brannerite-type thorium titanate | hybrid DFT (HSE06) | ε(0): 29.9
Na3ScAl2F12 in C2 | DFT (r2SCAN) | ε(0): 8.3
CsPb2ClF4 in P4mm | r2SCAN+rVV10 | ε(0): 17.8
barium titanium oxide in R3m | DFT (r2SCAN) | ε(0): 5.7 [measured: BaTiO3 (P4mm): static permittivity = 1200 (at 3 GHz)]
gallium orthophosphate in Cc | DFT (r2SCAN) | ε(0): 4.5 [measured: GaPO4 (P3121): static permittivity = 6.1 (along a, constant stress)]
CsSb4O6I in P6/mmm | r2SCAN+rVV10 | ε(0): 9.2
K3VO4 in I-42m | DFT (r2SCAN) | ε(0): 5.9
Be2Al2S5 in C2 | DFT (PBEsol) | ε(0): 7.9